Formula & Symmetry & Case & Theory & Remark & Result \\
\hline
bare W(110) & - & C atom (in C5H4; bonded to H and 2 C, and to 2 W of the surface; one of 2 alike) of the adsorbed product of the step C5H5* → C5H4* + H* (earlier: Cp is adsorbed alone), coverage 0.88 per nm² & r2SCAN+rVV10 & the product may have lower forms & bonded C–H distance 1.12 Å; shortest C–C bond length 1.44 Å; largest bonded C–C distance 1.45 Å; d$_{min}$(C_ads–W_surf) 2.30 Å; largest C(adsorbate)–W(surface) bond distance 2.44 Å; height along the surface normal, measured from the adsorbate-free slab's topmost heavy atom 2.0 Å \\
third intermediate in the aqueous cleavage of the Si-O bond of SiF3-OSi(OH)3 (a cluster model of SiO2) by water (helped by F⁻) & - & 3 further explicit waters, etchant at 1 mol/L, associative path; at this point: adduct & ωB97M-V/SMD//B3LYP-D4 & - & Si–O(leaving group) Wiberg bond index 0.34; intrinsic atomic orbital partial charge on the central silicon atom 1.96 e; intrinsic atomic orbital (IAO) charge of the departing oxygen -0.86 e \\
SF6 adsorbed on bare monoclinic HfO2(001) & - & coverage 0.95 per nm², intact & ωB97M-V//r2SCAN+rVV10 & not checked against measurements; the surface is metastable, as it has a lower form & binding energy to the surface (negative if bound) -0.43 eV \\
2H-MoS2 & P63/mmc & C on S's site next to Cl on S's site, 2H polytype, at the measured lattice, charge +1, atom: Cl with 3 Mo at 2.52 Å, 1 C at 2.72 Å and 6 S at 3.20 to 3.21 Å, part of the defect & DFT (r2SCAN) & - & ground-state q$_{Bader}$(Cl) -0.48 e \\
magnesium oxide & - & substitutional Li on the Mg site next to substitutional N on the O site, charge -1, spin 1/2, about C4v symmetry & r2SCAN on HSE06 geometries & - & total spin-up minus spin-down population of the Li atoms 0.03 electrons; total spin-up minus spin-down population of the Mg atoms 0.04 electrons; total spin-up minus spin-down population of the N atoms 0.79 electrons; total spin-up minus spin-down population of the O atoms 0.14 electrons \\
pristine cobalt (0001) substrate & - & surface Co atom (bonded to 9 Co, and to C and O of the adsorbate; level with the adsorbate-free surface's top heavy atom; one of 2 alike) beside intact adsorbed CoCp(CO)2, coverage 1.19 per nm² & r2SCAN+rVV10 & - & shortest Co–Co bond length 2.41 Å; largest bonded Co–Co distance 2.52 Å; Co–C(ads) bond length 2.04 Å; Co–O(ads) bond length 2.15 Å \\
amorphous Ga-Zn oxide (Ga:Zn = 1:2) & - & O atom (bonded to 1 Ga and 3 Zn; to 1 Ga and 2 Zn without the defect; 3.54 Å from the defect) at an O vacancy with one H 2.1 Å away (charge +1; as H on metal; the missing O was bonded to 3 Ga; the metals nearest to the vacant site are Ga at 1.9 Å, Ga at 2.2 Å, Ga at 2.4 Å, Zn at 2.6 Å and Zn at 2.7 Å) & HSE06 on r2SCAN geometries & such values missed their lab check; a learned potential made the glass & ¹⁷O QCC (C_Q) 3.13 MHz \\
gallium phosphide & - & substitutional O on the P site next to substitutional Si on the Ga site, charge -1, spin 1/2, about C1 symmetry, nucleus: Ga with 3 P at 2.42 to 2.57 Å and 1 Ga at 2.81 Å, 2.81 Å from the atom with the most spin & hybrid DFT (HSE06) & this charge is never the stable one & net spin within the atom's Voronoi cell 0.174 electrons; N$_{s}$↑ − N$_{s}$↓ in the atom's PAW sphere 0.133 electrons; atomic p spin population ρ$_{p}$ (PAW sphere) 0.034 electrons; d contribution to the site's PAW-sphere spin magnetisation 0.001 electrons \\
ruthenium monosilicide & No. 221 & substitutional W on the Si site & RPBE on r2SCAN geometries & not checked against measurements; may not be converged with the cell's size & dissolution energy of W with elemental bulk W and Si as reference states 2.73 eV \\
bixbyite In2O3 & Ia-3 & Mg on In's site next to N on O's site, charge +1, spin 1/2, on the In site with 6 O at a mean 2.19 Å, about C1 symmetry, nucleus: Mg with 5 O at 2.02 to 2.12 Å and 1 N at 2.34 Å, part of the defect, 2.34 Å from the atom with the most spin & hybrid DFT (HSE06) & the isotropic part lacks core polarization & smallest-magnitude principal value of the ²⁵Mg hyperfine tensor 4.23 MHz; ²⁵Mg A-tensor eigenvalue ranked second by absolute value 4.99 MHz; principal value of A(²⁵Mg) with the greatest magnitude 5.31 MHz \\
a Ge dangling bond (backed by two Ge and one O) with B in place of the Ge near the interface of HfO2 on Ge(001) & - & 0.3 Å into the Ge from interface 2, the lower (001) face of Ge against HfO2 & HISS & one site in one model; one charge is only metastable; the same calculation in HSE06 missed its lab check & E$_{t}$ − E$_{v}$ (0/-1), Ge 2.86 eV; E$_{t}$ − E$_{v}$ (0/-2), Ge 2.07 eV; E$_{t}$ − E$_{v}$ (-1/-2), Ge 1.29 eV \\
an intermediate of the gas-phase ligand exchange Si(CH3)3(N(CH3)2) + SiCl(CH3)3 → SiCl(CH3)2(N(CH3)2) + Si(CH3)4 & - & singlet, whose only reacting bonds are the old Si-C and the new Si-C & ωB97X-D3(BJ) & - & r_Si–C (bond cleaved in the reaction) 2.00 Å; Mayer bond order (MBO) of the Si–C bond cleaved during the reaction 0.79; r_Si–Cl (bond cleaved in the reaction) 3.40 Å; Mayer bond order (MBO) of the Si–Cl bond cleaved during the reaction 0.08; Si-Cl bond distance (bond that forms during the reaction) 3.35 Å; Mayer bond index of the Si-Cl bond that the reaction creates 0.10 \\
CF$_{3}$/a-Al$_{2}$O$_{3}$ with 7.2 surface OH groups per nm² & - & coverage 0.90 per nm², reacted: split into COF2 (with O from the surface, unbound) and F (on Al), 1 C-F bond opened & r2SCAN+rVV10 & not checked against measurements; electrons probably enter the slab's conduction band, so it's sensitive to the cell and method; one small patch, and a learned potential made the glass; the surface is metastable, as it has a lower form; other products may be lower & energy of reactive adsorption from the gas phase, negative for exothermic adsorption -0.32 eV \\
($\bar{1}$11) face of β-ZrF$_{4}$ & - & ligand transfer F* + Zn(CH3)2 → CH3* + ZnF(CH3), which hands CH3 to a top Zr atom (originally bonded to 6 F), 1.80 nm² cell & r2SCAN+rVV10 & - & length of the newly formed C-Zr bond in the product 2.18 Å \\
V_P + H near the Al$_{2}$O$_{3}$/InP(001) interface with In termination & - & 2.0 Å into the InP from interface 1, the upper cation-terminated (001) face of InP against Al2O3 & hybrid DFT (HSE06) & one site in one model; the passivant doesn't stay bonded at the defect; its depth differs with its charge & total spin moment in charge state +2 0.00 μB; d$_{min}$ of the H atom (bond to O, q = +2) 0.979 Å; atomic charge of H in the intrinsic atomic orbital basis, charge state +2 0.38 e \\
titanium nitride & No. 225 & [11$\bar{2}$]-oriented open step on the nitrogen-terminated (111) face, unreconstructed, one layer high, from the vicinal (7 11 9) surface with terraces 13.4 Å wide, lowest-energy edge termination in PBEsol at midway chemical potentials, whose least coordinated atom is N with 3 neighbours, with 1 fewer N atom per period than the crystal and its terraces would have, for the N atom with 4 neighbours within 2.53 Å & DFT-PBEsol & - & outward relaxation perpendicular to the vicinal surface relative to the bulk-terminated position -0.14 Å; average change from bulk in the lengths of bonds to neighboring atoms -4.1 % \\
a single Au adatom on Cu(110) under 1.5% of biaxial tension & - & - & RPBE & not checked against measurements & hopping barrier along the easiest diffusion direction 0.326 eV; activation energy for adatom hopping in the second easiest direction 0.821 eV; exchange-mechanism migration barrier of the adatom at the surface 0.360 eV \\
RuCp2 adsorbed on bare Ti(0001) & - & coverage 0.84 per nm², intact & vdW-DF2 & the same calculation in r2SCAN+rVV10 missed its lab check; partly dissociated, with a bond stretched by over 18% & binding energy to the surface (negative if bound) -4.60 eV \\
reaction Ru(hfac)2(CO)2* → Ru(hfac)2(CO)* + CO* on Ru(0001) precovered with 13.2 Al per nm² & - & 1.59 nm² cell, hfac: hexafluoroacetylacetonate & harmonic transition-state theory on optB88-vdW//rev-vdW-DF2 & the same calculation in rev-vdW-DF2 missed its lab check on clean surfaces' barriers; the surface itself rearranges; the search may have missed a lower arrangement of the layer; may be too fast, as any rise to the separated fragments isn't counted & log₁₀ of the surface reaction probability per collision from the gas phase at 300 °C 0.0 \\
SiH$_{3}$Cl* → SiH$_{3}$* + Cl* on Si-terminated C54-TiSi$_{2}$(111) with 5.9 I/nm² preadsorbed & - & 1.36 nm² cell & harmonic transition-state theory on optB88-vdW//rev-vdW-DF2 & the same calculation in rev-vdW-DF2 missed its lab check on clean surfaces' barriers; the layer has a lower arrangement that the search missed; the surface itself rearranges; the path may rise further; only an estimate, as no saddle converged & decadic logarithm of the forward rate coefficient in s⁻¹ at 200 °C 3.4; decadic logarithm of the forward rate coefficient in s⁻¹ at 300 °C 4.7; decadic logarithm of the forward rate coefficient in s⁻¹ at 400 °C 5.6; log10 of the reactive sticking coefficient at 300 °C, neglecting site blocking by the layer -6.8 \\
interstitial O near the a-HfO$_{2}$/a-In$_{2}$O$_{3}$ interface & - & 2.5 Å into the amorphous HfO2 from interface 1, bonded to 2 Hf + 1 O at charge +2, bonded to 3 Hf at charge -2 & TASK & one site in one model; a metastable level in HSE06; the defect moves or rebonds away from this site; the same calculation in HSE06 missed its lab check & E$_{t}$ − E$_{v}$ (0/-1), a-In$_{2}$O$_{3}$ 0.91 eV \\
HfO$_{2}$:Y (Pca2₁, 6.25% cation-site substitution, 1.56% of O sites vacant for charge balance) & - & (001) film at -3% biaxial strain, one quasi-random Hf30Y2O63 cell, uniform polarization reversal through the tetragonal structure & DFT (LDA) & the same calculation in r2SCAN+rVV10 missed its lab check; real films switch at far lower fields & intrinsic switching field from the maximum slope of the energy path, forward 13.1 MV/cm; intrinsic coercive field from max. dE/dP along the path, backward switching 10.9 MV/cm \\
cubic yttrium oxide & - & substitutional Ge on the Y site next to substitutional Si on the Y site, charge 0, on the Y site with 6 O at 2.25 to 2.33 Å and the Y site with 6 O at 2.28 Å & DFT (r2SCAN) & - & Y Bader charge (one atom, 4.7 Å from the defect center) 2.20 e; Y Bader charge (one atom, 4.9 Å from the defect center) 2.20 e; Y Bader charge (one atom, 5.1 Å from the defect center) 2.19 e; Y Bader charge (one atom, 5.4 Å from the defect center) 2.21 e \\
Te diffusion along the Σ11 (113)[1$\bar{1}$0] symmetric tilt grain boundary in fcc Rh & - & - & DFT (r2SCAN) & this method missed its lab check & E$_{m}$ of the substitutional Te–Rh vacancy pair along [1$\bar{1}$0] 1.25 eV; E$_{m}$ of the substitutional Te–Rh vacancy pair along [33$\bar{2}$] 2.10 eV \\
amorphous Ta$_{54}$N$_{36}$O$_{10}$ (a-Ta$_{54}$N$_{36}$O$_{10}$) & - & melt-quenched, atoms at rest & r2SCAN + Kubo-Greenwood on PBEsol geometries & this method missed its lab check on glasses; the true value may be far higher, owing to localization; a learned potential made the glass & residual electrical resistivity 314 μΩ cm \\
Ag diffusion along the coincidence interface of Cu(111) with two sheets of graphene & - & matched at 12:13 surface cells, rotated by 16.1°, graphene strained by -1.5% and -1.5% & rev-vdW-DF2 & the same calculation in r2SCAN missed its lab check; an idealized interface & E$_{m}$ of the substitutional Ag–Cu vacancy pair along [$\bar{1}$01] 0.65 eV; E$_{m}$ of the substitutional Ag–Cu vacancy pair along [1$\bar{2}$1] 0.65 eV; Ag interstitial/interstitialcy migration energy, [$\bar{1}$01] direction 0.67 eV; Ag interstitial/interstitialcy migration energy, [1$\bar{2}$1] direction 0.67 eV \\
amorphous 3:1:2 indium-gallium-zinc oxide & - & In atom (bonded to 6 O; 3.69 Å from the defect) at an O vacancy holding one H (charge -1; as H on metal; the missing O was bonded to 1 In and 2 Zn; nearest metals Zn at 1.8 Å, In at 1.9 Å, Zn at 1.9 Å, In at 3.1 Å and Ga at 3.5 Å) & HSE06 on r2SCAN geometries & such values missed their lab check, which had only other elements; a learned potential made the glass; it may ionize in a larger cell; metals trap two of the electrons, and in HSE06 such forms are almost never as stable as charge +1 & ¹¹⁵In quadrupolar coupling constant C_Q -268 MHz \\
a-GaZnO (Ga:Zn = 2:1) & - & O atom (bonded to 2 Ga and 1 Zn at 1.83 to 1.96 Å), defect-free, quenched sample 7 & r2SCAN with semicore states & such values missed their lab check; a learned potential made the glass & ¹⁷O QCC (C_Q) 5.92 MHz \\
Ge_i near the HfO$_{2}$/SiO$_{2}$/Si$_{0.75}$Ge$_{0.25}$(001) interface (Si$_{0.75}$Ge$_{0.25}$ strained to Si) & - & 0.9 Å into the Si0.75Ge0.25 from interface 4, the lower (001) face of Si0.75Ge0.25 against SiO2, bonded to 3 O at charge +2, bonded to 2 Si at charge -1 & TASK & one site in one model; one charge is only metastable; the same calculation in HSE06 missed its lab check & E$_{t}$ − E$_{v}$ (+1/0), Si$_{0.75}$Ge$_{0.25}$ -0.34 eV; E$_{t}$ − E$_{v}$ (0/-1), Si$_{0.75}$Ge$_{0.25}$ 1.43 eV \\
gaseous Sn(OMe)2 & - & name: dimethoxotin & G0W0@ωB97X-D3(BJ)//ωB97X-D3(BJ) & not checked against measurements & vertical ionization energy from occupied level 8 (counted from the HOMO, degenerate levels as one) 14.9 eV; vertical ionization energy from occupied level 9 (counted from the HOMO, degenerate levels as one) 15.4 eV; vertical ionization energy from occupied level 10 (counted from the HOMO, degenerate levels as one) 16.6 eV; vertical ionization energy from occupied level 11 (counted from the HOMO, degenerate levels as one) 21.7 eV; vertical ionization energy from occupied level 12 (counted from the HOMO, degenerate levels as one) 29.8 eV \\
AlI3 adsorbed on Al-terminated Al3Ti(110) precovered with 3.6 N(CH3)2 per nm² & - & 1.4 nm² cell & r2SCAN+rVV10//rev-vdW-DF2 & the same calculation in rev-vdW-DF2 missed its lab check on clean surfaces; the layer rearranges into a higher form than its reference, and a lower one may exist & ΔE$_{ads}$ (negative for stable adsorption) -1.59 eV \\
SiO$_{2}$ on (1$\bar{1}$00) 4H-SiC & - & Si atom (bonded to 3 C at 1.89 to 1.95 Å and 1 Si at 2.51 Å; 1.5 Å from the defect's centre; 1.1 Å into the 4H-SiC from the interface) at an O vacancy (charge 0; 0.3 Å into the amorphous SiO2 from the interface) in a stack & HSE06 ΔSCF & atoms' shifts narrowly missed their lab check; one small model of the interface; the frozen core made Si's shifts 12% too large in test molecules & E$_{B}$(Si 2p, with defect) − E$_{B}$(Si 2p, same atom without defect) -0.57 eV \\